DFT results

The (110) facet of orthorhombic LaSO [Cmce] (film thickness 8.1 Å) was studied in SevenNet-0 (machine-learned potential), where its surface energy γ equals 0.73 J m-2.